Computed values

1. Pt7SbS8 (P1, No. 1), middle pair: r2SCAN meta-GGA shortest Sb–Sb distance 3.413 angstrom
2. SbSe11Cl6 (P1, No. 1), close pair: rVV10 shortest Sb–Sb distance 3.076 angstrom
3. Ge7SbSSe6Te (P1, No. 1), middle pair: r2SCAN+rVV10 shortest Sb–Sb distance 4.370 angstrom
4. La3NiInSbS6 (P1, No. 1), far pair: r2SCAN meta-GGA shortest Sb–Sb distance 4.769 angstrom
5. Na8SbSe7 (Cm, No. 8), far pair: r2SCAN meta-GGA shortest Sb–Sb distance 4.520 angstrom
6. Ta4SbS7 (P-6m2, No. 187), middle pair: rVV10 shortest Sb–Sb distance 3.511 angstrom